the ordered GaAs0.8Sb0.2 (100) surface (I-4, #82) (9.1 Å thick layer) was studied in DFT (r2SCAN), where its average distance from each atom to its closest neighbor equals 2.495 angstrom, its film thickness t from the outermost nuclear positions equals 8.315 angstrom and its minimum atomic pair distance r_min equals 2.420 angstrom.

The (001) surface of NaRuBi2O6 (P21/c) (8.0 Å film) was studied in hybrid DFT (HSE06) (remark: not the ground state), where its average distance from each atom to its closest neighbor equals 2.016 angstrom, its film thickness t from the outermost nuclear positions equals 7.534 angstrom and its minimum atomic pair distance r_min equals 1.797 angstrom.

The (100) surface of BaAu2GaSi (P4/nmm) (4.5 Å film) was studied in DFT (r2SCAN), where its average distance from each atom to its closest neighbor equals 2.611 angstrom, its film thickness t from the outermost nuclear positions equals 3.212 angstrom and its minimum atomic pair distance r_min equals 2.407 angstrom.

the BeTl2GeTe4 (001) surface (I-42m, #121) (13.1 Å thick layer) was studied in hybrid DFT (HSE06), where its average distance from each atom to its closest neighbor equals 2.737 angstrom, its film thickness t from the outermost nuclear positions equals 13.44 angstrom and its minimum atomic pair distance r_min equals 2.406 angstrom.